First-principles data

Formula	Space group	System	Functional	Remark	Result
amorphous InGaZnO<sub>4</sub> surface with OH at an areal density of 6.9 nm⁻²	-	Hf atom (in C4H13HfN2O; bonded to O and 2 N, and to 2 O of the surface) of the adsorbed product of the step O-Hf(NMe2)3* + H2O → O-Hf(NMe2)2(OH)* + HNMe2 (earlier: Hf(NMe2)4 binds at O-H and loses NMe2 as HNMe2), coverage = 0.86/nm2	r²SCAN ΔSCF on r²SCAN+rVV10 geometries	not checked against measurements; one small patch, and a learned potential made the glass; the surface is metastable, as it has a lower form; the product may have lower forms; less sure for a transition metal in a compound	core-level Hf 4f7/2 binding-energy shift (relative to Hf bonded to 4 N in gaseous Hf(NMe2)4) 0.49 eV; initial-state part of the Hf 4f7/2 shift (relative to Hf bonded to 4 N in gaseous Hf(NMe2)4) 1.10 eV; final-state (screening) part of the Hf 4f7/2 shift (relative to Hf bonded to 4 N in gaseous Hf(NMe2)4) -0.61 eV
hydroxylated β-Ga2O3(010), with 5.8 terminal OH and 5.8 bridging OH per nm²	-	reaction O-H* + SiCl4 → O-SiCl3* + HCl (first ligand exchange), 1.37 nm² cell	r²SCAN+rVV10	not checked against measurements; includes a rearrangement of the surface; other bonds change too	adsorption energy before reaction (negative if bound) -1.20 eV
TiN(001)/m-HfO<sub>2</sub>(010)/TiN(001) stack with 7.5 extra O atoms per nm²	-	C on O's site (1.0 Å outside the electrode's outer plane; nearest its centre are C at 0.0 Å, O at 1.4 Å and N at 1.4 Å) in a stack	PBEsol on r²SCAN geometries	atoms' shifts narrowly missed their lab check; one small model of the interface; includes a wider rearrangement of the stack; atoms move off their sites	initial-state O 1s binding-energy shift caused by the defect (one atom 2.7 Å from the defect's centre, the higher in value of 2 sorts there) 0.05 eV; initial-state N 1s binding-energy shift caused by the defect (one atom 2.8 Å from the defect's centre) 0.16 eV; initial-state Ti 2p binding-energy shift caused by the defect (one atom 2.9 Å from the defect's centre) 0.04 eV; initial-state Ti 2p binding-energy shift caused by the defect (one atom 3.0 Å from the defect's centre) 0.12 eV; initial-state Hf 4f binding-energy shift caused by the defect (one atom 3.1 Å from the defect's centre) 0.04 eV; initial-state N 1s binding-energy shift caused by the defect (one atom 3.1 Å from the defect's centre) 0.04 eV
As-site Ga near the Al<sub>2</sub>O<sub>3</sub>/GaAs(001) interface with arsenic-terminated GaAs	-	1.5 Å into the GaAs from interface 2, the lower As-terminated (001) face of GaAs against Al2O3, at a site bonded to 1 Al + 1 As + 2 Ga	HSE	one site in one model; a metastable level; includes a wider rearrangement of the stack; not converged with the cell's size; this method missed its lab check	vertical level above valence band of GaAs (charge +1 to 0) 0.67 eV; relaxation energy after the vertical transition (charge +1 to 0) 0.33 eV; vertical level above valence band of GaAs (charge 0 to +1) 0.07 eV; relaxation energy after the vertical transition (charge 0 to +1) 0.27 eV; mass-weighted displacement ΔQ between the charge states (+1/0) 3.9 amu^½ Å
monoclinic O<sub>2</sub>Zr	P2<sub>1</sub>/c	carbon substituting for oxygen neighboring gallium substituting for zirconium (C<sub>O</sub>–Ga<sub>Zr</sub>), charge +1, at a 3-fold site of O, C1 symmetry, atom: the defect's C, with 2 O, 1 Ga and 1 Zr as neighbours	r²SCAN	the structure may be metastable in r2SCAN	on-site force constant (stiffest axis, with all other atoms held) 35.9 eV/Å²; on-site force constant (middle axis, with all other atoms held) 22.8 eV/Å²; on-site force constant (softest axis, with all other atoms held) 14.4 eV/Å²
zircon-type HfO<sub>4</sub>Si	-	cobalt substituting for hafnium (Co<sub>Hf</sub>), charge -2, spin 3/2, about Cs symmetry, nucleus: O with 1 Si at 1.60 Å and 1 Hf at 2.04 Å, 2.39 Å from the atom with the most spin	HSE	-	net p spin on the atom (in its PAW sphere) 0.018 electrons
clean InAs(110) slab	-	band of the In-Cl stretch of Cl bonded to In (one mode per cell) at the reacting site after the step MoO2Cl2 → MoO2Cl* + Cl*, cell area 1.6 nm²	rev-vdW-DF2	the product may have lower forms	harmonic wavenumber 301 cm-1
H<sub>3</sub>O⁺-assisted hydrolysis of the Ge–N bond of GeF<sub>3</sub>-NHGe(OH)<sub>3</sub> (a model cluster for the oxidized germanium nitride surface) in water	-	extra explicit waters: 3, etchant: 1 M, mechanism: associative	PBE0-D3(BJ)/SMD//B3LYP-D4	this method missed its lab check; probably too high, as the hydronium must stay beside the bond	Gibbs energy barrier at 25 °C (largest rise from the reactants or any minimum reached first, even off the path) 49.9 kJ/mol; log10 of the Eyring rate per bond in s⁻¹ (25 °C, 1 mol/L of etchant) 4.0